Task: estimate the HSE06 result for tetragonal CaNNi [P4_2/mmc, no. 131] (remark: not checked against measurements; this method has a lower state, which isn't used).
Answer: ρ₀λ product along a (constant mean free path approximation) 9.25 ×10⁻¹⁶ Ω m², ρλ along the c axis at constant λ 542 ×10⁻¹⁶ Ω m² and direction-averaged ρ₀λ product (constant mean free path approximation) 13.8 ×10⁻¹⁶ Ω m²

Q: What does r2SCAN-D4//ωB97X-D3(BJ) give for gaseous BMe2(OiPr) (name: isopropoxydimethylborane) (remark: not checked against measurements)?
A: The IE_v is 9.61 eV and the AIE is 8.99 eV.

Task: estimate the r2SCAN-D4//ωB97X-D3(BJ) result for the gas-phase dissociative electron attachment e⁻ + TeHPh → TePh + H⁻ (remark: not checked against measurements).
Answer: thermochemical threshold at 0 K 1.87 eV

Q: What does rev-vdW-DF2 give for AlH2F on Ir(111) (remark: this method missed its lab check; a bond is so stretched that an adsorbate may be little more than its pieces)?
A: The ΔE_ads (negative for stable adsorption) is -4.04 eV and the reaction energy of formation from solid aluminum, gaseous HF and gaseous H2 is -4.48 eV.

Q: What does r²SCAN give for Si substituting for Mo at the Σ9 (114)[1-10] symmetric tilt grain boundary in bcc Mo (GB coverage: 1 Si/(0.21 nm²), loading: tension along the GB normal, T: 0 K, lateral lattice: fixed, bicrystal: 36 sites, min. width: 4.5 Å, GB spacing: 14 Å) (remark: not checked against measurements; usually a few % past an instability)?
A: The maximum normal stress in a first-principles tensile test is 26.3 GPa.

Q: What does RPBE//r2SCAN+rVV10 give for the reaction Zn* + 2 Cl* + CH4(g) → Zn vacancy + ZnCl(CH3)(g) + HCl(g) at a top Zn atom (originally bonded to 4 Cl) on δ-ZnCl2 cut to expose its (100) plane (surface unit cell of 1.82 nm²) (remark: r2SCAN+rVV10 missed its lab check on which materials etch)?
A: The overall reaction energy, normalized per atom removed is 2.44 eV.

Task: estimate the r2SCAN+rVV10 result for O-deficient, Al-doped monoclinic Hf0.5Zr0.5O2 (P21/c), 6.25% of cation sites holding Al and 1.56% of O sites empty for charge neutrality (in-plane lattice fixed to the polar phase's (111) plane at +1% biaxial strain, most stable orientation of this phase, one Hf15Zr15Al2O63 special quasirandom structure) (remark: the monoclinic phase is strongly distorted).
Answer: average QTAIM atomic charge of Al 2.59 e, average QTAIM atomic charge of Hf 2.73 e, average QTAIM atomic charge of Zr 2.69 e and average QTAIM atomic charge of O -1.37 e

Task: estimate the LAK on r2SCAN geometries result for an In atom (bonded to 6 O; 3.47 Å from the defect) at an O vacancy (charge +2; the missing O was bonded to 1 In and 2 Ga; nearest metals Ga at 2.6 Å, In at 2.7 Å, Ga at 2.8 Å, Zn at 3.3 Å and Ga at 3.3 Å) in a-InGaZnO (In:Ga:Zn = 2:1:2) (remark: such values missed their lab check, which had only other elements; a learned potential made the glass).
Answer: quadrupole coupling constant C_Q of ¹¹⁵In -145 MHz

Task: estimate the HSE06 on r2SCAN+rVV10 geometries result for wurtzite AlN with Sc on 41.7% of the cation sites ((0001) film at +3% biaxial strain, one quasi-random Al28Sc20N48 cell, uniform polarization reversal through the layered hexagonal structure).
Answer: computed band gap E_g (at the transition state) 2.39 eV

Task: estimate the r2SCAN+rVV10 result for a free-standing Hf0.5Zr0.5O2 slab (parent phase: polar orthorhombic Pca21, orientation: (101), cation layers: 8) (1 H2O adsorbed for every 37 Å² of each face, alternately stacked Hf and Zr planes, polar direction parallel to c) (remark: not checked against measurements; it may have no barrier to the lower form; only metastable).
Answer: distance between cation planes 7 and 8, counting from the positively polarised side 1.691 Å

Q: What does r2SCAN+rVV10//rev-vdW-DF2 give for the surface reaction MoONCl2(ads) → MoOCl2(ads) + N(ads) on the Mo/N termination of β-Mo2N(001) (remark: this method puts whole depositions too far uphill)?
A: The ΔE of reaction with adsorbates at infinite separation is 0.41 eV.

Q: What does ωB97M-V/C-PCM//B3LYP-D4 give for aqueous-phase acidic Si–F hydrolysis with H3O⁺ in a Si(SiH3)3–F cluster representing silicon after halogen etching (no further explicit waters, etchant at 1 mol/L, direct path with no adduct) (remark: this method missed its lab check; with so few waters the separated reactants lie too high, so the etchant seems too reactive)?
A: The Gibbs free energy of association of the separated reactants into the reactant complex at 25 °C is 18.0 kJ/mol, the free energy of activation (ΔG‡) measured from the separate reactants for Si-F bond rupture accompanied by Si-O bond formation and hydrogen transfer at 25 °C is 162.6 kJ/mol and the G(product complex) − G(separated reactants) at 25 °C is 52.7 kJ/mol.